Simulation summary

Formula; System; Theory; Remark; Log10 of the uptake rate on TiN(100) over that on Al2O3 (150 °C)
TiN(100) (bare) versus OH-terminated a-Al2O3 at 7.2 per nm²; "initial uptake of bis(ethylbenzene)molybdenum after the inhibitor butylphosphonic acid (100 Pa; a layer with a one-molecule gap in each cell wherever it stays), at 10 Pa precursor"; transition-state theory on r2SCAN+rVV10 (no better than guessing on published processes); "this method missed its lab check on sticking probabilities; first steps on ideal surfaces, not a film's selectivity; one patch of a glass that a learned potential made; the slab has a lower form; this approach missed its lab check on selectivity; uptake on TiN(100) may be too low"; -9.1